{"formula": "orthorhombic Cs4HgCdSn2", "sg": "Pmma", "case": "(021) slab", "xc": "r2SCAN+rVV10", "surface energy [J/m²]": 0.32}
{"formula": "orthorhombic Sr2CdSb2", "sg": "Cmc21", "case": "(150) slab", "xc": "r2SCAN+rVV10", "surface energy [J/m²]": 0.73}
{"formula": "orthorhombic CdZn3Se4", "sg": "Pmn21", "case": "(110) slab", "xc": "r2SCAN+rVV10", "surface energy [J/m²]": 0.48}
{"formula": "modderite (CoAs)", "case": "(101) slab", "xc": "r2SCAN", "surface energy [J/m²]": 1.07}
{"formula": "cubic TaWReBe", "sg": "F-43m", "case": "(210) slab", "xc": "r2SCAN", "surface energy [J/m²]": 2.23}
{"formula": "monoclinic AgCu2Sc3Se6", "sg": "C2/m", "case": "(100) slab", "xc": "r2SCAN", "surface energy [J/m²]": 0.38}
{"formula": "La3In5O12", "sg": "Ia-3d", "case": "(211) surface", "xc": "r2SCAN", "remark": "may be polar", "surface energy [J/m²]": 1.33}
{"formula": "orthorhombic Hf2NbAl", "sg": "Cmcm", "case": "(001) slab", "xc": "r2SCAN", "surface energy [J/m²]": 2.07}
{"formula": "cubic Ra8Hg4Sn3Bi", "sg": "Pm-3m", "case": "(111) slab", "xc": "PBEsol", "surface energy [J/m²]": 0.43}
{"formula": "rhombohedral FrPbAt3", "sg": "R-3c", "case": "(12-32) slab", "xc": "r2SCAN+rVV10", "surface energy [J/m²]": 0.20}
{"formula": "rhombohedral NiTe", "sg": "R3m", "case": "(02-21) slab, spin-unpolarized", "xc": "r2SCAN", "surface energy [J/m²]": 0.54}
{"formula": "tetragonal HgCdIn2", "sg": "P4/mmm", "case": "(110) slab", "xc": "r2SCAN", "surface energy [J/m²]": 0.31}
{"formula": "monoclinic Cs4Hg3ZnIn2Ga2Te12", "sg": "C2/c", "case": "(11-1) slab", "xc": "r2SCAN", "remark": "may be polar", "surface energy [J/m²]": 0.26}
{"formula": "hexagonal HfZr", "sg": "P-6m2", "case": "(20-23) slab", "xc": "r2SCAN", "surface energy [J/m²]": 1.94}
{"formula": "tetragonal LiAl3P2S2", "sg": "P-4m2", "case": "(001) slab", "xc": "r2SCAN", "surface energy [J/m²]": 0.54}
{"formula": "orthorhombic NaAlBiSb3", "sg": "Pnma", "case": "(103) slab", "xc": "r2SCAN+rVV10", "surface energy [J/m²]": 0.59}
{"formula": "rhombohedral NiZr(BO3)2", "sg": "R-3", "case": "(10-14) slab", "xc": "r2SCAN+U", "surface energy [J/m²]": 1.03}
{"formula": "tetragonal Ga4Bi3Sb", "sg": "I-42m", "case": "(101) slab", "xc": "r2SCAN", "surface energy [J/m²]": 0.53}
{"formula": "monoclinic NbO2", "sg": "P21/c", "case": "(100) slab", "xc": "r2SCAN+rVV10", "surface energy [J/m²]": 1.36}
{"formula": "tetragonal Ag2BeGeTe4", "sg": "I-4", "case": "(101) slab", "xc": "r2SCAN+rVV10", "remark": "may be polar", "surface energy [J/m²]": 0.48}
{"formula": "orthorhombic SiO(SO3)", "sg": "Pna21", "case": "(100) slab", "xc": "r2SCAN+rVV10", "remark": "perhaps lowered by a distortion", "surface energy [J/m²]": 0.79}
{"formula": "triclinic BaPbLa2Ga2O8", "sg": "P-1", "case": "(01-1) slab", "xc": "r2SCAN", "surface energy [J/m²]": 0.69}
{"formula": "triclinic B6O7N5H11", "sg": "P-1", "case": "(010) slab", "xc": "r2SCAN+rVV10", "surface energy [J/m²]": 0.15}
{"formula": "cubic Sc2Mg2O", "sg": "Fd-3m", "case": "(211) slab", "xc": "r2SCAN+rVV10", "surface energy [J/m²]": 1.29}